We ran HSE06 ΔSCF on a Zr atom (bonded to 7 O at 2.12 to 2.36 Å; 1.9 Å from the defect's centre; 2.6 Å into the amorphous ZrO2 from the interface) at an O vacancy (charge 0; 4.2 Å into the amorphous ZrO2 from the interface) in a stack of a-ZrO₂ on a-Al₂O₃ (remark: atoms' shifts narrowly missed their lab check; one small model of the interface; includes a wider rearrangement of the stack) and found that its core-level Zr 3d binding-energy shift (relative to the mean line inside the amorphous ZrO2 without the defect) is -1.30 eV.

When Ta on Zr's site next to interstitial O in monoclinic ZrO2 (P21/c) (charge -1, atom: Zr with 8 O at 2.05 to 2.40 Å, 2.3 Å from the defect) is calculated with HSE06 ΔSCF on r2SCAN geometries (remark: such values missed their lab check, which had only other elements), the core-level Zr 3d binding-energy shift (relative to the perfect crystal) is -0.25 eV.

When a La–H defect pair (La_Zr–Hᵢ) in ordered Hf₀.₅Zr₀.₅O₂ (Pc, No. 7) (polar orthorhombic phase, Hf and Zr in alternate (001) planes, charge -2, atom: Zr with 7 O at 2.10 to 2.34 Å and 1 H at 2.12 Å, 2.1 Å from the defect) is calculated with PBEsol ΔSCF on r2SCAN geometries (remark: such values missed their lab check, which had only other elements), the core-level Zr 3d binding-energy shift (relative to the perfect crystal) is -0.40 eV.

We ran PBEsol ΔSCF on HSE06 geometries on a Zr atom (bonded to 6 O at 1.96 to 2.43 Å; 2.6 Å from the defect's centre; 1.5 Å into the orthorhombic Hf0.5Zr0.5O2 from the interface) at an O vacancy with added 2 H (charge +4; 0.4 Å into the amorphous SiO2 from the interface) in a stack of orthorhombic Hf₀.₅Zr₀.₅O₂(100)/amorphous SiO₂ stack (remark: atoms' shifts narrowly missed their lab check; one small model of the interface; the alloy is an ordered stand-in; the passivant doesn't stay bonded at the defect; a final state kept from drawing electrons into an empty level) and found that its core-level Zr 3d binding-energy shift (relative to the same atom without the defect) is 1.20 eV, its initial-state part of the Zr 3d shift (relative to the same atom without the defect) is 1.30 eV and its final-state (screening) part of the Zr 3d shift (relative to the same atom without the defect) is -0.10 eV.

When a Ti–Zr defect pair (Ti_Al–Zr_Al) in AlN (aluminum nitride) (charge -2, atom: Zr with 5 N at 2.09 to 2.62 Å and 1 Ti at 2.60 Å, part of the defect) is calculated with HSE06 ΔSCF on r2SCAN geometries (remark: such values missed their lab check, which had only other elements), the core-level Zr 3d binding-energy shift (relative to Zr on Al's site at charge +1) is -4.95 eV.